Calculated properties

With DFT-r2SCAN, we obtain for a Zn atom (bonded to 4 O; 2.39 Å from the defect) at interstitial H (charge -1; as a hydroxyl; nearest metals Zn at 2.4 Å, Zn at 2.6 Å, Zn at 2.7 Å, Zn at 2.7 Å and Zn at 2.9 Å) in a-InZnO (In:Zn = 1:1) (remark: not checked against measurements; a learned potential made the glass; it may ionize in a larger cell; metals trap two of the electrons, and in HSE06 such forms are almost never as stable as charge +1; includes a lasting rearrangement of the glass; without the cell's charged background, about 0.2 eV higher per unit of positive charge; with the core hole its sign may differ) an initial-state Zn 1s core-level binding energy shift relative to the Zn average in the defect-free film of 0.16 eV and a Zn 1s binding energy shift in the initial-state approximation, relative to the same atom without the defect of 0.35 eV.
With DFT-HSE06, we obtain for a Fe atom occupying a Sn lattice site (Fe_Sn) in cassiterite (SnO2) (charge 0, spin 2, about D2h symmetry, nucleus: Fe with 6 O at 1.91 to 2.06 Å, part of the defect and with the most spin) (remark: transition-metal guests' couplings missed their lab check; the orbital term is left out, and may be large) a ⁵⁷Fe hyperfine principal value of smallest magnitude of -11.9 MHz, an intermediate-magnitude eigenvalue of the iron-57 hyperfine A-tensor of -20.0 MHz, a largest-magnitude principal value of the ⁵⁷Fe hyperfine tensor of -20.1 MHz and a core spin-polarisation part of the isotropic HFCC a_iso of ⁵⁷Fe of -32.7 MHz.
With DFT-r2SCAN, we obtain for an O atom (bonded to 3 Ga; 2.69 Å from the defect) at an O vacancy holding one H (charge +1; as H on metal; the missing O was bonded to 1 In and 3 Ga; nearest metals Ga at 1.6 Å, Ga at 2.3 Å, In at 2.4 Å, Ga at 2.5 Å and Ga at 3.1 Å) in amorphous In-Ga-Zn oxide (In:Ga:Zn = 1:3:2) (remark: such values missed their lab check; a learned potential made the glass) a ¹⁷O quadrupole coupling constant (C_Q) of 6.21 MHz and an EFG asymmetry parameter η of 0.25.
With RPBE + transition-state theory with a kT/h prefactor, we obtain for a regular Si-N bond near the interface of nitrided SiO2 on 4H-SiC(11-20) (0.8 Å into the 4H-SiC from interface 1, total charge 0, reaction: Si-N + H2 → Si-H + H-N) (remark: one path at one site in one model; not checked against measurements) a log10 of the ZPE-corrected forward rate constant in s⁻¹ at 125 °C of -14.2, a log10 of the ZPE-corrected forward rate constant in s⁻¹ at 400 °C of -2.9, a common logarithm of the zero-point-corrected back-reaction rate in s⁻¹ at 125 °C of 5.0 and a common logarithm of the zero-point-corrected back-reaction rate in s⁻¹ at 400 °C of 8.5.
With HSE06 on r2SCAN geometries, we obtain for Si:Sb (Fd-3m, [Sb] = 9.2×10²⁰ cm⁻³, 1.85% of Si sites) (neutral dopants in a periodic supercell, undoped r2SCAN lattice parameters, without SOC) (remark: not checked against measurements) a number of free electrons per dopant atom of 1 and a calculated forbidden energy gap of the dopant-free host of 1.149 eV.
With PBEsol ΔSCF on r2SCAN+rVV10 geometries, we obtain for a surface Co atom (bonded to 7 Si, and to S of the adsorbate; 0.7 Å below the adsorbate-free surface's top heavy atom) beside reacted SOCl2 (split into OS (on Co and Si) and 2 × Cl (on Co and Si)) on uncovered (111) face of CoSi2 with a terminal silicon–cobalt–silicon trilayer (adsorbate coverage of 0.91 per nm²) (remark: its lab check passed, but had no case like this; its calibration, in a metal, may not carry over; other products may be lower) a Co 2p3/2 core-level binding energy relative to E_F (calibrated against one experimental peak) of 778.60 eV.
With transition-state theory on optB88-vdW//r2SCAN+rVV10, we obtain for the reaction MoCl5 → MoCl4* + Cl* at a full inhibitor layer of aniline (bound by aniline → C6H6N* + ½ H2; 1.9 per nm²), less one molecule per cell, on clean Ru(0001) (surface cell area 1.57 nm², p = 10 Pa) (remark: not checked against measurements; an unconfirmed saddle; other bonds change too; with estimated vibrations) an Arrhenius activation energy referenced to the adsorbed state at 400 °C of 0.20 eV, a common logarithm of the forward reaction rate coefficient (per second, from the adsorbed state) at 400 °C of 11.7 and a lg(r_f / s⁻¹) per site, reverse reaction excluded, T = 400 °C of 4.1.
Calculations on the dissociation of adsorbed BF into adsorbed B and F on Ir(211) with r2SCAN+rVV10//rev-vdW-DF2 (remark: the same calculation in rev-vdW-DF2 missed its lab check; the barrier may be too low, as DFT didn't follow the whole path) yield an activation energy (E_a) relative to the adsorbed reactant state of 1.65 eV.
With DFT-r2SCAN, we obtain for strontium-doped HfO2 in the polar Pca2_1 phase, Sr on 3.12% of cation sites with compensating V_O on 1.56% of O sites ((001) film, -3% biaxial strain, one Hf31SrO63 SQS) (remark: not checked against measurements) a calculated band gap (counting any defect levels) of 4.3 eV.
Calculations on a rutile TiO2/SnO2 (100) superlattice (stacking: 1/3 cation planes, applied stress: none, space group: P2) with r2SCAN+rVV10 (remark: not checked against measurements) yield a normalized projection of the VBM onto O atoms of 1, a normalized projection of the CBM onto Sn atoms of 0.35, a normalized projection of the CBM onto Ti atoms of 0.34 and a normalized projection of the CBM onto O atoms of 0.31.
Calculations on NiB (Cmcm) (r2SCAN structure, axes a < c < b) with DFT-PBEsol yield an areal ballistic conductance for transport normal to the (001) plane of 0.841 ×10¹⁵ S/m², an areal ballistic conductance for transport normal to the (100) plane of 0.566 ×10¹⁵ S/m², an areal ballistic conductance for transport normal to the (010) plane of 0.694 ×10¹⁵ S/m², an areal ballistic conductance for transport normal to the (110) plane of 0.588 ×10¹⁵ S/m², an areal ballistic conductance for transport normal to the (101) plane of 0.670 ×10¹⁵ S/m² and an areal ballistic conductance for transport normal to the (011) plane of 0.790 ×10¹⁵ S/m².
With harmonic transition-state theory on optB88-vdW//rev-vdW-DF2, we obtain for the reaction SiBr2Cl* → SiBr2* + Cl* on Si-terminated ZrSi2(021) (axes c < a < b) (remark: the same calculation in rev-vdW-DF2 missed its lab check on barriers; the saddle has no imaginary mode on a rigid slab; the surface itself rearranges) a log10 of the forward rate constant in s⁻¹ at 200 °C of 6.5, a log10 of the forward rate constant in s⁻¹ at 300 °C of 7.6, a log10 of the forward rate constant in s⁻¹ at 400 °C of 8.3 and a log10 of the reverse rate constant in s⁻¹ at 300 °C, per site at unit coverages of 2.1.
Calculations on an O atom (bonded to 2 In and 2 Zn at 1.96 to 2.30 Å) in amorphous In-Zn oxide (In:Zn = 1:5) (defect-free, quenched sample 2) with LAK on r2SCAN geometries (remark: such values missed their lab check; a learned potential made the glass) yield a ¹⁷O quadrupole coupling constant (C_Q) of 1.59 MHz.
With rev-vdW-DF2, we obtain for Co_3/ML-WSe2 (ML = monolayer) (prior to any reaction with the substrate) (remark: the same calculation in r2SCAN+rVV10 missed its lab check; rests on an intact structure that is metastable against reacting with the surface) an energy of the heaped or upright form less the flat-lying form of -0.60 eV.
Calculations on the second intermediate in the aqueous cleavage of the Si-N bond of Si(OH)3-NHSi(OH)3 (a cluster model of silicon nitride) by F⁻ (3 further explicit waters, etchant at 1 mol/L, associative path; at this point: adduct) with ωB97M-V/SMD//B3LYP-D4 yield a Si–N(leaving group) Wiberg bond index of 0.40, an IAO atomic charge at the Si centre of 1.90 e, a q_IAO(leaving N) of -0.97 e and a Wiberg bond order of the new Si–F bond of 0.51.
Calculations on a surface Al atom (bonded to 3 N, and to S of the adsorbate; 0.1 Å below the adsorbate-free surface's top heavy atom) beside intact adsorbed EtSH on bare AlN(10-10) (coverage 1.08 per nm²) with r2SCAN+rVV10 (remark: at best metastable, as a reacted form is lower) yield a minimum Al–N bond length of 1.79 Å, a longest Al–N bond length of 1.87 Å and an interatomic distance of the Al-S bond (substrate to adsorbate) of 2.43 Å.
With DFT-r2SCAN, we obtain for a Zn atom (bonded to 4 O; 2.79 Å from the defect) at interstitial H (charge -1; as H on metal; nearest metals Zn at 1.6 Å, In at 1.9 Å, Zn at 2.7 Å, Zn at 2.8 Å and Zn at 2.8 Å) in a-InZnO (In:Zn = 1:2) (remark: such values missed their lab check; a learned potential made the glass; the structure isn't a minimum in HSE06; usually not the lowest form at this charge) a ⁶⁷Zn quadrupole coupling constant (C_Q) of -18.0 MHz and an EFG asymmetry parameter η of 0.83.
With rev-vdW-DF2, we obtain for a 5-layer stack of MoS2 in AbA BcB CaC BcB CbC stacking (stacking written from the bottom layer up, anion sites capitalized) (remark: not checked against measurements) a lattice constant a (taken from the isolated layer and kept fixed) of 3.163 Å, an interlayer binding energy per van der Waals gap of 22.69 meV/Å^2, an electrostatic potential offset between vacuum plateaus (top minus bottom) of -63.2 mV and an OOP 2D polarization (positive when pointing up) of -0.560 pC/m.
Calculations on SrGeO3 in its perovskite form (stress-free, space group Pm-3m, pseudocubic axes a ≤ b ≤ c, single domain at 0 K and fixed strain) with r2SCAN+rVV10 with PBEsol's Born charges and ε∞ (remark: its symmetry isn't settled; the gap is narrow, which makes responses unsure) yield a static κ along the a axis of 20.3, a static permittivity ε_b of 20.3 and a zero-frequency relative permittivity for E ∥ c of 20.2.
With DFT-HSE06, we obtain for the F interstitial (F_i) in 3C-GaP (remark: a lower state may be missing; this method missed its lab check) a highest thermodynamically stable charge state of 1 e and a lowest thermodynamically stable charge state of -1 e.
With DFT-r2SCAN, we obtain for nitrogen substituting for oxygen in amorphous InGaZnO4 (site: O, original coordination: 2 Ga (1.83, 1.85 Å) + 1 Zn (1.96 Å), Fermi level: CBM, reference states: ½N2 and ½O2) (remark: a learned potential made the glass; not checked against measurements, and a related check on crystals missed; a single hole may be bound too weakly; one site in one model) a formation energy of the defect in the 0 charge state of 4.44 eV.
With B3LYP-D4/C-PCM, we obtain for the Ge–H bond-breaking reaction of Ge(SiH3)(OH)2–H, a cluster model for SiGe, with OH⁻(aq) (associative attack at 1 molar etchant, with 3 more water molecules included explicitly) (remark: this method missed its lab check; ωB97M-V's barriers for Ge and SiGe are far above those from measured etch rates) a ΔG(lower → upper point) at T = 25 °C using the barrier-determining pair from ωB97M-V of 91.0 kJ mol⁻¹.
With DFT-r2SCAN, we obtain for InGaZnO4 in the R3m structure with 25% Al occupancy of the Ga positions (dopant density 3.1×10²¹ cm⁻³) (crystalline, Ga and Zn in distinct layers, ordered neutral dopants, lattice constants fixed at pristine r2SCAN values, SOC neglected) (remark: not checked against measurements) a VBM shift upon doping, with host-core alignment of -0.012 eV, an unfolded spectral weight of the valence band maximum of 99 %, a proportion of the VBM wavefunction residing on Al of 0.1 %, a shift of the conduction band minimum on doping, referenced to the host atomic cores of 0.126 eV, a Bloch character retained by the conduction band edge of 99 % and an Al-projected weight of the conduction-band edge of 2.2 %.
Calculations on the gas-phase dissociative ionization e⁻ + MoF(NH2) → MoF + NH2⁺ + 2 e⁻ with r2SCAN-D4//ωB97X-D3(BJ) (remark: not checked against measurements) yield a thermochemical onset at 0 K of 14.45 eV.